Simulation summary

At the GGA-PBEsol level, substitutional Co on the Cu sublattice at the Al-terminated θ-CuAl$_2$(001)/TiN(001) coincidence interface (areal solute density 1/0.72 nm⁻², commensurate 1:4 surface cells, θ = 0°, ε(TiN) = 0.3%, 0.3%) (remark: the same calculation in r2SCAN missed its lab check; an idealized interface, with no sites tried inside the TiN) shows a ΔW$_{sep}$ per solute atom (Rice-Wang), solute on the CuAl$_2$ fracture surface, negative for embrittlement of 0.24 eV.
According to HSE06 hybrid DFT, vanadium incorporated on the titanium sublattice in rhombohedral barium metatitanate (R3m) (remark: this method missed its lab check) has a highest stable charge q of 1 e.